Formula; Space group; Functional; ΔE_f [eV/atom]
orthorhombic CaPt3O6; Cmmm, No. 65; r2SCAN; -1.2
trigonal Co36O37; P3m1, No. 156; r²SCAN+U; -1.2
cubic MgZr16As15; Im-3m, No. 229; r2SCAN; -1.2
tetragonal HfZnAl2; P4/mmm, No. 123; r2SCAN; -0.4